C3Sn in P-4m2 was studied in r2SCAN, where its calculated direct band gap equals 0.752 eV.